Computed values

MoSi2 (space group I4/mmm), cleavage on the (103) plane, C11b structure, cut between atomic planes 2.00 Å apart, with Mo and Si outermost on both sides | r2SCAN (remark: r2SCAN probably overstates the clean faces' magnetism) | decohesion stress at 1.05 Å opening without atomic relaxation: 27.4 GPa | decohesion stress at 1.4 Å opening without atomic relaxation: 13.4 GPa | decohesion stress at 1.9 Å opening without atomic relaxation: 5.26 GPa | decohesion stress at 2.6 Å opening without atomic relaxation: 1.93 GPa | decohesion stress at 3.6 Å opening without atomic relaxation: 0.56 GPa